First-principles data

According to DFT-HSE06, a neutral Sn-on-Ag antisite (site 6 of 7) in AuAg12Sn3 (space group Amm2) (32-atom cell) has a near-Fermi-level density of states (DOS, window half-width ≈ 0.4 eV) of 0.241 states/eV per atom.
According to HISS, a F_C center in rhombohedral Ni3C (site fraction 1/8) (remark: doubtful: the average over energy may be far from the value at the Fermi level itself, and can even change the other way) has a near-Fermi-level density of states (DOS, window half-width ≈ 0.4 eV) of 0.297 states/eV per atom.
At the DFT-HSE06 level, a neutral Va_V center in V3Mo5 (space group Im-3m) (32-atom supercell) shows a near-Fermi-level density of states (DOS, window half-width ≈ 0.4 eV) of 0.590 states/eV per atom.
According to DFT-r2SCAN, a neutral Va_Zr center (site 2 of 2) in Zr2Ti3NbN6 (space group Pm) (24-atom supercell) has a near-Fermi-level density of states (DOS, window half-width ≈ 0.4 eV) of 0.352 states/eV per atom.
At the r²SCAN+D3(BJ)-ATM level, a neutral Ag vacancy (5-fold site) in Sr2Ag3AlSn4 (space group P-4m2) (30-atom cell) shows a near-Fermi-level density of states (DOS, window half-width ≈ 0.4 eV) of 0.291 states/eV per atom.
According to DFT-HSE06, a neutral Ru_Ca center in Ca6RuO8 (space group I4/mmm) (30-atom supercell) (remark: doubtful: the average over energy may be far from the value at the Fermi level itself, and can even change the other way) has a near-Fermi-level density of states (DOS, window half-width ≈ 0.4 eV) of 0.005 states/eV per atom.
According to DFT-r2SCAN, ZrInSn (space group Cmcm) has a near-Fermi-level density of states (DOS, window half-width ≈ 0.4 eV) of 0.459 states/eV per atom.
At the DFT-PBEsol level, NiAg2Al3 (space group P-6m2) shows a near-Fermi-level density of states (DOS, window half-width ≈ 0.4 eV) of 0.310 states/eV per atom.